1. Cd₃Hg₂STe₄ (space group R3m, rhombohedral), (112̄0)-oriented surface, 6.8-Å-thick slab: EV93 electron affinity 3.49 eV
2. Pd₂CuAl₃ (space group P3̄m1, trigonal): PBEsol volume 13.7 Å³ per atom
3. CrIr (space group Pmma, orthorhombic), (100)-oriented surface, 10.4-Å-thick slab: PBEsol density of states within about 0.2 eV of the Fermi level 1.066 states/eV per atom
4. Pd₇ZnSb₂As₂ (space group C2/m, monoclinic), In at the Zn position, 1 out of 4: BEEF-vdW (remark: doubtful: it includes the strain energy of another functional's geometry) substitution energy -0.48 eV
5. PtPd3Ni4 (space group I4/mmm): PBEsol density of states within about 0.2 eV of the Fermi level 1.570 states/eV per atom, spin polarisation near the Fermi level -68.61 %, shear modulus (Hill average) 88.99 GPa, Young's modulus (Hill average) 235.3 GPa, elastic constant C11 309.6 GPa, elastic constant C12 169.3 GPa
6. IrNi₃Se₈ (space group P3̄m1, trigonal), nanosheet, 1-layer: r²SCAN+D3(BJ) formation energy -0.20 eV per atom
7. LuLaO₂ (space group R3̄m, rhombohedral), (112̄0)-oriented surface, 6.7-Å-thick slab: r2SCAN mean distance to the nearest neighbour 2.288 Å, distance between the film's outermost nuclei 5.400 Å, shortest distance between two atoms 2.159 Å
8. hexagonal delafossite ScCuO₂, Fe at the Cu position, 1 out of 8: vdW-DF2 (remark: doubtful: the run may have ended in a false, metastable or unconverged electronic or spin state) calculated widest gap near the Fermi level 0.660 eV, calculated gap between filled and empty levels 0.000 eV; vs observed: undoped ScCuO2 (phase not stated): optical gap 3.3 eV
9. W₂MoVS₈ (space group Imm2, orthorhombic): N12 (remark: doubtful) density of states within about 0.4 eV of the Fermi level 0.284 states/eV per atom
10. NaTl2BiI6 (space group R3): PBEsol bulk modulus 14 GPa
11. ZnHfN₂ (space group R3̄m, rhombohedral): PET-OMAD-S (machine-learned potential) lowest optical phonon at the zone centre (negative if imaginary) 91.85 cm⁻¹
12. keatite (silica) (space group P4₃2₁2, tetragonal), Ir at the Si position (site 1 of 2), 1 out of 12: TM (remark: doubtful: the run may have ended in a false, metastable or unconverged electronic or spin state) net spin moment of the cell 1 μB, largest spin moment on one atom 0.635 μB